Calculated properties

We ran r²SCAN+rVV10 on Sc:ZrO2, tetragonal P42/nmc, 6.25% cation-site substitution with 1.56% compensating and 3.12% additional uncompensated O-site vacancies (stress-free, Zr30Sc2O61 SQS supercell, one configuration) and found that its average bond distance of Sc to its bonded neighbors is 2.148 Å and its average bond distance of O to its bonded neighbors is 2.155 Å.